Calculations on an isolated pair of neutral Ga and Nb atoms (lowest electronic state found, relative to the separate atoms) with scalar-relativistic ωB97M-V (remark: not checked against measurements) yield a V(r = 0.3 Å) of 8115.2 eV, a V(r = 0.35 Å) of 5471.2 eV, a V(r = 0.4 Å) of 3788.4 eV, a V(r = 0.45 Å) of 2704.8 eV, a V(r = 0.5 Å) of 1995.7 eV and a V(r = 0.6 Å) of 1075.0 eV. With r2SCAN with semicore states, we obtain for an O atom (bonded to 3 In and 1 Ga at 1.89 to 2.46 Å) in amorphous In-Ga-Zn-O (In:Ga:Zn = 2:2:1) (no defects, quench #4) (remark: such values missed their lab check; a learned potential made the glass) a ¹⁷O C_Q of 3.20 MHz. Calculations on wurtzite GaN with Mg on 2.08% of the cation sites and O on 2.08% of the anion sites (stress-free, one quasi-random Ga47MgN47O cell) with HSE06 (remark: this method missed its lab check) yield a calculated band gap Eg (counting any defect levels) of 3.19 eV. Calculations on the gas-phase dissociative electron attachment e⁻ + BMe2Br → BMeBr + CH3⁻ with r2SCAN-D4//ωB97X-D3(BJ) (remark: not checked against measurements) yield an Eth (thermochemical, 0 K) of 4.25 eV. Calculations on an isolated neutral Co–Bi atom pair (energies in the center-of-mass system, collision at zero impact parameter, lowest state found) with scalar-relativistic MP2 (remark: not checked against measurements; lacks spin-orbit coupling, which matters here; far from CCSD(T), as second order isn't enough) yield a distance of closest approach at 10 eV of 1.588 Å. With r2SCAN on HSE06 geometries, we obtain for the magnesium-vacancy pair (Mg_Hf–V_O) in m-HfO₂ (charge -1, spin 1/2, on the O site with 3 Hf at a mean 2.08 Å, about C1 symmetry, nucleus: Mg with 6 O at 2.03 to 2.33 Å, part of the defect, 4.15 Å from the atom with the most spin) (remark: the isotropic part lacks core polarization) a ²⁵Mg isotropic hyperfine coupling constant of -3.22 MHz and an anisotropic ²⁵Mg hyperfine coupling constant b (A∥ = a + 2b) of -0.43 MHz. Calculations on a C atom (bonded to 2 H and 2 C; C-C 1.48 to 1.52 Å) of intact adsorbed Ru(EtCp)2 on clean RuAl(110) (surface coverage 1.00 nm⁻²) with r2SCAN ΔSCF on r2SCAN+rVV10 geometries (remark: its lab check passed, but had no case like this; partly dissociated, with a bond stretched by over 18%; at best metastable, as a reacted form is lower) yield an EB(C 1s) (EF = 0, calibrated to one experimental line) of 285.15 eV. Calculations on nitrogen-doped HfO₂, monoclinic P21/c polymorph, 6.25% anion-site substitution, 3.12% of O sites vacant as compensation (Hf₃₂O₅₈N₄ periodic cell, no epitaxial constraint, relaxed lattice) with HSE06 on r2SCAN+rVV10 geometries (remark: not checked against measurements) yield a calculated band gap Eg (counting any defect levels) of 4.61 eV. With HSE06 on r2SCAN geometries, we obtain for an In atom (bonded to 6 O at 2.17 to 2.45 Å) in a-InGaZnO₄ (cooling rate 3 K/ps) (no defects, quench #8) (remark: such values missed their lab check, which had only other elements; a learned potential made the glass) a QCC C_Q for In-115 of -136 MHz. Calculations on the product complex of the gas-phase ligand exchange GaF3 + SiH2Cl2 → GaClF2 + SiH2ClF (singlet) with PBE0-D3(BJ)//ωB97X-D3(BJ) (remark: not checked against measurements) yield a relative enthalpy ΔH at 298 K (isolated reactants taken as zero) of -122.3 kJ/mol. With rev-vdW-DF2, we obtain for As substituting for one Ta atom at a depth of 1.3 Å in Al-terminated Al₃Ta(110) (structural relaxation displaces arsenic from the site) (remark: this method missed its lab check on pure metals) an E_subst for As replacing Ta, with μ(As) = E(AsH₃, gas) − (3/2)E(H₂, gas) and μ(Ta) = E(solid Ta) per atom of 0.73 eV and a segregation energy relative to the equivalent site 4.0 Å below the surface (negative if this site is favored) of -0.54 eV. With r2SCAN+rVV10, we obtain for a free-standing (111) film of 4 cation layers cut from brookite (Pbca) TiO2 (indexed on a 9.2 × 5.4 × 5.1 Å cell, bare) (remark: this method missed its lab check) an expansion (+) or contraction (−) of the 1–2 cation layer spacing relative to bulk (numbering starts at the outermost layer, both faces averaged) of -0.3 % and an expansion (+) or contraction (−) of the 2–3 cation layer spacing relative to bulk (numbering starts at the outermost layer, both faces averaged) of 0.6 %. With HSE06, we obtain for chromium incorporated on the silicon sublattice in beta-Si₃N₄ (#176) (charge -2, spin 2, about Cs symmetry, nucleus: Si with 4 N at 1.64 to 1.76 Å, 2.93 Å from the atom with the most spin, mean of 2 alike) (remark: the isotropic part lacks core polarization) a weakest principal silicon-29 hyperfine coupling of -5.21 MHz, a ²⁹Si A-tensor principal component of second-largest magnitude of -6.08 MHz and a largest-magnitude principal value of the ²⁹Si hyperfine tensor of -7.13 MHz. With harmonic transition-state theory on RPBE//rev-vdW-DF2, we obtain for the dissociation of SiH₂I₂* into SiH₂I* and I* on the Si-terminated (112) surface of tetragonal MoSi₂ precovered with 16.9 Si/nm² (cell cross-section 1.24 nm^2) (remark: the layer has a lower arrangement that the search missed; the surface itself rearranges; counts from the reactant's rearranged layer) a log10 of the reactive sticking probability at 300 °C of -10.3. Calculations on an O atom (bonded to 4 Ga at 1.89 to 2.10 Å) in amorphous Ga-Zn mixed oxide with a molar Ga-to-Zn ratio of 5:1 (no defects, quench #2) with r2SCAN (remark: such values missed their lab check; a learned potential made the glass) yield a ¹⁷O C_Q of 3.06 MHz and an asymmetry parameter of the nuclear quadrupole interaction of 0.30. Calculations on tricarbonyl(2,3-dimethylbutadiene)ruthenium adsorbed on a full inhibitor layer of 3-hexyne (bound by hexyne → C6H9* + ½ H2; 2.8 per nm²), less one molecule per cell, on bare TiN(100) (1.78 nm² cell, gas at 10 Pa) with transition-state theory on r2SCAN+rVV10 (remark: not checked against measurements; its electronic state is in doubt; the adsorbed precursor has a lower state, perhaps behind a barrier; with estimated vibrations) yield a lg θeq for molecular adsorption at 250 °C, with no reactions considered of -7.1. Calculations on the etch step *RuCl3 + *Cl → RuCl4(g) (the Ru is an adatom, and takes Cl from the terrace) on Ru(0001) with 1.0 Cl per nm² on its terrace (1.01 nm² cell) with rev-vdW-DF2//r2SCAN+rVV10 (remark: not checked against measurements; a structure isn't fully relaxed; the initial surface has a lower form; the open-shell product is less sure) yield an energy of reaction with the products at infinite separation of 6.19 eV. With PBEsol, we obtain for Hf₀.₅Zr₀.₅O₂ in the polar orthorhombic Pca2_1 structure doped with Si at 3.12% of cation sites and containing uncompensated O vacancies at 3.12% of O sites (fully relaxed, one Zr₁₆Hf₁₅SiO₆₂ special quasirandom structure (SQS), single-domain, x_1 along the long axis and x_3 along P, with P referenced to fluorite) (remark: not checked against measurements) an elastic constant C44 of 80 GPa, an elastic constant C55 of 85 GPa and an elastic constant C66 of 108 GPa. With rev-vdW-DF2 on r2SCAN+rVV10 geometries, we obtain for one NO molecule in hydrogenated amorphous carbon (a-C:H) with 36% H (modelled as C96H54) (at one cell's bottleneck, in a ring of 26 C atoms, centred 1.38 Å from the nearest atom of the undisturbed glass, closest contact N to H 1.56 Å) (remark: not checked against measurements; the glass is a bond-switching model; the search can miss sites where the gas takes an electron or reacts; the barrier is only a lower bound for its path) a bottleneck energy of the easiest permeation path through the glass, relative to the permeant in vacuum of 1.56 eV and a diffusion barrier (highest point on the lowest-barrier path through the glass, relative to the lowest-energy site) of 1.93 eV. Calculations on the reaction TiCpCl3* + Al(CH3)3* → Al(CH3)3Cl* + TiCpCl2* on Al-terminated γ-TiAl(110) with RPBE//rev-vdW-DF2 (remark: may include the slab's own magnetism; only an estimate, as no saddle converged) yield an activation energy Ea (reference: reactants adsorbed separately) of 0.87 eV. With binary-encounter-Bethe (BEB) theory on Hartree-Fock orbitals with an ωB97M-V threshold, we obtain for gaseous MoSF3 (name: trifluorosulfidomolybdenum) (remark: not checked against measurements; Hartree-Fock's electronic state may differ from DFT's) a Maxwellian EII rate coefficient at kT_e = 2 eV of 1.3e-16 m³/s, a Maxwellian EII rate coefficient at kT_e = 3 eV of 1.1e-15 m³/s, a Maxwellian EII rate coefficient at kT_e = 5 eV of 8.1e-15 m³/s and a Maxwellian EII rate coefficient at kT_e = 10 eV of 4.9e-14 m³/s. With transition-state theory on HSE06-D3(BJ)//r2SCAN+rVV10, we obtain for MoCl5 adsorbed on a full inhibitor layer of butylphosphonic acid (bound by BuPO3H2 + OH* → PC4H10O3* + H2O; 5.6 per nm²), less one molecule per cell, on Cu₂O(100) with a bridging OH density of 5.6 nm⁻², as a model of the native oxide on Cu (supercell area 1.43 nm², p_gas = 10 Pa) (remark: not checked against measurements; its electronic state is in doubt; the adsorbed precursor is ionized, so this holds only at about one per cell; the reference layer relaxed to a lower form; with estimated vibrations) a lg θeq for molecular adsorption at 400 °C, with no reactions considered of -6.3. With r2SCAN + Boltzmann transport with a constant relaxation time, we obtain for ZrCo₆Ge₆ (#191) (structure optimized with r2SCAN) (remark: this method missed its lab check on Hall coefficients for a constant mean free path; so anisotropic that a polycrystal's value can lie far from the mean) a weak-field ordinary Hall coefficient at 295 K with the magnetic field along the a axis of 1.75 ×10⁻¹⁰ m³/C, an ordinary Hall coefficient R0 in the low-field limit (T = 295 K, H ∥ c, negative for electrons) of 5.72 ×10⁻¹⁰ m³/C and a low-field ordinary Hall constant at 295 K, averaged over field directions (positive if hole-like) of 3.08 ×10⁻¹⁰ m³/C. Calculations on the reaction H* + H* → H2(g) (recombinative desorption) with one atom from each of two neighbouring top atoms that aren't dimerised (GeH-H and GeH-H) on H-terminated Ge(001)-(2×1) under +1.5% in-plane strain (periodic surface cell, 2.64 nm²) with transition-state theory on RPBE//r2SCAN+rVV10 (remark: r2SCAN+rVV10 missed its lab check on barriers; a lower path may exist) yield a log10 of k in 1/s for the activated step at a temperature of 300 °C of -0.2, a log10 of k in 1/s for the activated step at a temperature of 400 °C of 2.1 and a log10 of k in 1/s for the activated step at a temperature of 500 °C of 3.9.